formula & symmetry & system & method & electron work function [eV] \\
\hline
orthorhombic TiTaSi$_4$(110) & F222 & 8.3 Å film & optB88-vdW & 4.44 \\
ScNbS4 & P2/m & sheet, 1 layer & PBE+D3(BJ) & 6.07 \\
W2MoSi6 & Fmmm & (110) surface, 5.9 Å film & DFT-PBE & 4.84 \\
HfNbS$_4$ & - & two-dimensional (2D) nanosheet, under +1% of biaxial strain in its plane & DFT-PBEsol & 5.40 \\
Ta2N & P-31m & (10-10) surface, 18.2 Å film & DFT-PBE & 4.06 \\
CeCo2Si2 & I4/mmm, no. 139 & (100) facet, 7.8 Å thick film & DFT (r2SCAN) & 4.14 \\
hexagonal ordered Ta$_{0.5}$Nb$_{0.5}$C(11$\bar{2}$0) & P$\bar{6}$m2 & 6.0 Å film & DFT-PBE & 3.84 \\
LaCo2Ge & R-3m & (11-20) surface, 4.0 Å film & DFT (LDA) & 3.64 \\
orthorhombic distrontium germanide(110) & - & 4.4 Å film & DFT-PBE & 2.37 \\
MgFe2O3 & I4/mmm & (001) surface, 12.9 Å film & DFT-PBEsol & 3.29 \\
orthorhombic TiGeSi(110) & F222 & 8.4 Å film & optB86b-vdW & 4.19 \\
CsCl-type RuSi & Pm-3m & (110) surface, 12.4 Å film & DFT-PBEsol & 5.05 \\